Simulation summary

compound, symmetry, functional, result
monoclinic CsC₂O₂, "C2/m, #12", OFR2, average volume per atom 18.1 Å3/atom
monoclinic Cu₄SiGeTe₆, "Cm, #8", DFT-r2SCAN, crystallographic density Dx 5.867 g/cc; mean nearest-neighbour distance 2.548 Å; unit cell dimension a 7.289 Å; lattice constant b 12.58 Å; cell parameter along the c axis 7.287 Å; conventional unit-cell parameter β 108.3 degrees